First-principles data

compound	symmetry	system	method	adsorption energy of H by r2SCAN [eV]	adsorption energy of CO by r2SCAN [eV]	adsorption energy of H less that of CO by r2SCAN [eV]
ScRuSn intermetallic	I4/mmm	(001) facet	r²SCAN	0.285	-0.74	1.03